1. a (10-14) grain boundary in Ru with S for its tight atom: r²SCAN (our DFT code, on a learned potential's structure) RA 0.6847 fΩ m²
2. a (10-14) grain boundary in Ru, second form, with its tight atom taken out, in a 2-fold cell: LDA (CP2K, on a learned potential's structure) RA 0.6366 fΩ m²
3. O-doped Ru (101̄2) GB (interstitial site 1): LDA (SIESTA, unrelaxed, basis: double-ζ polarised, transmission mesh ang: 130) RA 0.7059 fΩ m²
4. Σ17(334) GB of Mo with S inserted in cavity 3: LDA (SIESTA, on a learned potential's structure, single-ζ) RA 0.7851 fΩ m²
5. Cu Σ13(510) CSL boundary: LDA (CP2K, on a learned potential's structure) RA 0.1066 fΩ m²
6. Cu Σ5(310) GB + S_i (site 1, ×2 cell): r²SCAN (CP2K, on a learned potential's structure) RA 0.4475 fΩ m²